Calculated properties

CH3OH* → CH3O* + H* on ethylbenzene-precovered Mo(110) (1.7 molecules/nm²), 1.75 nm² cell, PhEt: ethylbenzene by optB88-vdW//rev-vdW-DF2 (remark: the same calculation in rev-vdW-DF2 missed its lab check on clean surfaces' barriers; the search may have missed a lower arrangement of the layer; the clean surface's cell may differ in width) => energy of the transition state less that on the clean surface, both relative to the gas 0.10 eV